{"formula": "InGaZnO4", "sg": "P2/m", "case": "N on O's site, with its cations ordered, on the O site with 2 Ga + 2 Zn neighbours at a mean 1.99 Å, net spin 2 μB at charge +1 and 1 μB at charge 0, in a metastable form at charge 0", "xc": "HISS", "remark": "one charge is never the lowest (negative U)", "offset ΔQ of the potential energy curve minima for charge states +1 and 0 [amu^½ Å]": 2.49, "largest atom displacement on changing charge state, +1/0 [Å]": 0.15}
{"formula": "HZO (HfZrO4)", "sg": "#7", "case": "Pt_Hf, μ_tot(q = -5) = 1 μB, μ_tot(q = -6) = 0 μB", "xc": "r2SCAN meta-GGA", "remark": "it has rearranged away from the named sites; one charge is never the lowest (negative U); an unsure charge correction", "offset ΔQ of the potential energy curve minima for charge states -5 and -6 [amu^½ Å]": 3.53, "largest atom displacement on changing charge state, -5/-6 [Å]": 0.19}
{"formula": "β-silicon nitride", "sg": "#176", "case": "(Ge_Si–V_N) defect complex, 3-fold Si-coordinated N site, mean distance 1.74 Å, total magnetic moment 0 μB for q = -1 and 1 μB for q = -2, metastable configuration for q = -1", "xc": "HISS", "offset ΔQ of the potential energy curve minima for charge states -1 and -2 [amu^½ Å]": 1.96, "largest atom displacement on changing charge state, -1/-2 [Å]": 0.21}
{"formula": "monoclinic hafnia", "case": "V_O, 4-fold Hf-coordinated O site, mean distance 2.20 Å, total magnetic moment 1 μB for q = +1 and 0 μB for q = 0, metastable configuration for q = +1", "xc": "DD-r2SCAN", "offset ΔQ of the potential energy curve minima for charge states +1 and 0 [amu^½ Å]": 2.91, "largest atom displacement on changing charge state, +1/0 [Å]": 0.10}
{"formula": "silicon (Si)", "case": "V_Si, μ_tot(q = +1) = 1 μB, μ_tot(q = 0) = 0 μB", "xc": "DD-r2SCAN", "remark": "the spin is unsure; may be wrong, to judge by measurements", "offset ΔQ of the potential energy curve minima for charge states +1 and 0 [amu^½ Å]": 5.37, "largest atom displacement on changing charge state, +1/0 [Å]": 0.39}
{"formula": "α-Al2O3", "sg": "R-3c", "case": "Ru on Al's site, net spin 3 μB at charge +2 and 2 μB at charge +1", "xc": "HSE06 hybrid DFT", "offset ΔQ of the potential energy curve minima for charge states +2 and +1 [amu^½ Å]": 0.93, "largest atom displacement on changing charge state, +2/+1 [Å]": 0.08}
{"formula": "wurtzite GaN", "sg": "P63mc", "case": "interstitial Rh, net spin 1 μB at charge +2 and 2 μB at charge +1", "xc": "HISS", "offset ΔQ of the potential energy curve minima for charge states +2 and +1 [amu^½ Å]": 2.51, "largest atom displacement on changing charge state, +2/+1 [Å]": 0.14}
{"formula": "interstitial H near the interface of Si3N4 on the polar faces of GaN", "case": "0.0 Å into the amorphous Si3N4 from interface 2, the N face, (000-1), of GaN against Si3N4, bonded to 1 N at charge +1, bonded to 1 N at charge -1", "xc": "HSE06 hybrid DFT", "remark": "one site in one model; the defect moves or rebonds away from this site; the H stays a proton, with its electrons on the stack's own atoms; this method missed its lab check; includes rebonding", "total mass-weighted displacement, +1/-1 [amu^½ Å]": 9.3}
{"formula": "monoclinic ZrO2", "sg": "P21/c", "case": "Re on Zr's site, net spin 0 μB at charge -3 and 1 μB at charge -4, in a metastable form at charge -3", "xc": "HISS", "remark": "one charge is never the lowest (negative U); a lower electronic state was found", "offset ΔQ of the potential energy curve minima for charge states -3 and -4 [amu^½ Å]": 2.41, "largest atom displacement on changing charge state, -3/-4 [Å]": 0.17}
{"formula": "4H-silicon carbide", "case": "V_C, quasi-cubic (k) C site, total magnetic moment 1 μB for q = +1 and 0 μB for q = 0, metastable configuration for q = 0", "xc": "HISS", "offset ΔQ of the potential energy curve minima for charge states +1 and 0 [amu^½ Å]": 1.87, "largest atom displacement on changing charge state, +1/0 [Å]": 0.17}
{"formula": "beta-Ga2O3", "sg": "C2/m", "case": "As on O's site, on the O site with 3 Ga neighbours at a mean 1.91 Å, net spin 0 μB at charge +3 and 1 μB at charge +2, in a metastable form at charge +3", "xc": "HSE06 hybrid DFT", "remark": "it has rearranged away from the named sites; one charge is never the lowest (negative U)", "offset ΔQ of the potential energy curve minima for charge states +3 and +2 [amu^½ Å]": 5.05, "largest atom displacement on changing charge state, +3/+2 [Å]": 0.44}
{"formula": "interstitial H atom in the vicinity of the a-HfO2/a-InGaZn4O7 interface", "case": "3.4 Å deep in the amorphous InGaZn4O7 measured from interface #1, number of bonds: 1 to O for charge +1 e, 2 to Zn for charge -1 e", "xc": "HSE06 hybrid DFT", "remark": "one site in one model; one charge is only metastable; the glass itself may hold the carrier; this method missed its lab check; includes rebonding", "total mass-weighted displacement, +1/-1 [amu^½ Å]": 15.8}
{"formula": "interstitial H near the interface of HfO2/SiO2 on Si0.5Ge0.5(001) strained to Si", "case": "0.3 Å into the Si0.5Ge0.5 from interface 1, the upper (001) face of Si0.5Ge0.5 against SiO2, bonded to 1 Ge + 1 Si at charge +1, bonded to 1 Si at charge -1", "xc": "HSE06 hybrid DFT", "remark": "one site in one model; this method missed its lab check; includes rebonding", "total mass-weighted displacement, +1/-1 [amu^½ Å]": 10.6}
{"formula": "an O vacancy near the interface of amorphous Al2O3 on amorphous InGa3Zn2O8", "case": "1.9 Å into the amorphous Al2O3 from interface 2, at a site bonded to 2 Al", "xc": "HSE06 hybrid DFT", "remark": "one site in one model; one charge is only metastable; not converged with the cell's size; a lower structure may be missing; this method missed its lab check; includes rebonding", "total mass-weighted displacement, +2/0 [amu^½ Å]": 21.6}
{"formula": "quartz (silica)", "sg": "#154", "case": "Ir_i, overall spin moment 0 μB when the defect charge is +3, 1 μB when it is +2, metastable arrangement when it is +2", "xc": "DD-r2SCAN", "remark": "an unsure charge correction", "offset ΔQ of the potential energy curve minima for charge states +3 and +2 [amu^½ Å]": 7.08, "largest atom displacement on changing charge state, +3/+2 [Å]": 0.30}
{"formula": "zinc-blende SiGe", "case": "Ta_Si, chemically ordered alloy, total spin moment of 0 μ_B in the +1 charge state and 1 μ_B in the 0 charge state, with the +1 state in a metastable geometry", "xc": "HISS", "offset ΔQ of the potential energy curve minima for charge states +1 and 0 [amu^½ Å]": 0.80, "largest atom displacement on changing charge state, +1/0 [Å]": 0.02}